crystal	case	theory	remark	result
Al2SiO5 (amorphous)	one Ne atom	rev-vdW-DF2 on r2SCAN+rVV10 geometries	not checked against measurements; a learned potential made the glass; in some cells counted from a lower form of the glass	overall diffusion barrier along the optimal minimum-energy path (MEP) through the glass, referenced to the lowest-energy site (5-cell median) 1.66 eV
Si40O70 model of amorphous SiOₓ with x = 1.75	one He atom	r2SCAN on r2SCAN+rVV10 geometries	not checked against measurements; the glass is a bond-switching model; in some cells a structure isn't fully relaxed	overall diffusion barrier along the optimal minimum-energy path (MEP) through the glass, referenced to the lowest-energy site (5-cell median) 0.27 eV
LaAlO3 (amorphous)	one Ar atom, at one cell's bottleneck, in a ring of 4 Al, 2 La and 6 O atoms, centred 1.13 Å from the nearest atom of the undisturbed glass, closest contact Ar to O 2.59 Å	r2SCAN on r2SCAN+rVV10 geometries	not checked against measurements; a learned potential made the glass; bonds of the glass change; counted from a lower form of the glass; a structure isn't fully relaxed	energy barrier for diffusion along the easiest path through the glass (highest point minus lowest-energy site) 3.09 eV
GeSe2 (amorphous)	one N2 molecule	r2SCAN on r2SCAN+rVV10 geometries	not checked against measurements; a learned potential made the glass; in some cells counted from a lower form of the glass, or the top is approximate, as no saddle converged	overall diffusion barrier along the optimal minimum-energy path (MEP) through the glass, referenced to the lowest-energy site (5-cell median) 0.81 eV